{"compound": "S substituting for Al at the coincidence interface of Al-terminated θ-CuAl2(001) with O-terminated α-quartz SiO2(0001)", "system": "one solute per 1.08 nm² of interface, lattice-matched at 3:5 surface cells with a 15° twist, mismatch strain of 3.5% and -0.4% taken up by SiO2", "method": "r²SCAN", "remark": "not checked against measurements; an idealized interface, with no sites tried inside the SiO2; the partner has distorted; the fracture surfaces are metastable; the conductor would break within itself first; the bare oxygen-rich face may have a lower form", "free-surface segregation energy from a substitutional site in bulk CuAl2 (negative if bound) (solute on the CuAl2 fracture surface) [eV]": -2.06}